With r2SCAN, we obtain for the v(N)^× defect in NaCl-type MnN (N-rich conditions) a formation energy of 0.8 eV.

With r2SCAN, we obtain for a neutral Al vacancy in HfAl8C7 in R3m (Al-rich) a formation energy of -0.6 eV.

Calculations on the v(C)^× defect in Hf5Ta3W4C12 in C2/m (C-rich conditions) with r2SCAN yield a formation energy of 0.9 eV.

Calculations on the v(Zr)^× defect in monoclinic ZrO2 in P2_1/c (Zr-rich conditions) with r2SCAN yield a formation energy of 15.1 eV.

Calculations on the v(N)^× defect in Ti10Mo6N15 in P4/mmm (N-rich conditions) with r2SCAN yield a formation energy of -0.1 eV.

Calculations on a neutral Tl vacancy in KTlI4 in I4mm (Tl-rich) with r2SCAN+rVV10 yield a formation energy of 2.1 eV.

Calculations on the v(Ag)^× defect in fischesserite (Ag3AuSe2) (Ag-rich conditions) with r2SCAN+rVV10 yield a formation energy of 0.5 eV.

With r2SCAN+U, we obtain for the v(O)^× defect in Ni2Te3O8 in C2/c (O-rich conditions) a formation energy of 3.1 eV.

With r2SCAN, we obtain for the v(Mg)^× defect in BaMgSi in P4/nmm (Mg-rich conditions) a formation energy of 2.1 eV.

Calculations on the v(Te)^× defect in BaCa4Te5 in C2/m (Te-rich conditions) with r2SCAN+rVV10 yield a formation energy of 4.6 eV.

Calculations on the v(Se)^× defect in Cu2GaAlSe2S2 in C2 (Se-rich conditions) with r2SCAN yield a formation energy of 3.1 eV.

Calculations on the v(Te)^× defect in BiZr4Te3 in Pmmn (Te-rich conditions) with r2SCAN+rVV10 yield a formation energy of 3.5 eV.

Calculations on a neutral Ag vacancy in Rb2AgVTe4 in Fddd (Ag-rich) with r2SCAN+rVV10 yield a formation energy of 0.7 eV.

With r2SCAN+rVV10, we obtain for the v(Cu)^× defect in K3CuTe2 in R-3c (Cu-rich conditions) a formation energy of 0.7 eV.

With r2SCAN, we obtain for a neutral O vacancy in Sr8CuNiFe2Ge4O24 in P4mm (O-rich) a formation energy of -0.1 eV.

Calculations on the v(N)^× defect in Ti2InN in P6_3/mmc (N-rich conditions) with r2SCAN yield a formation energy of 4.8 eV.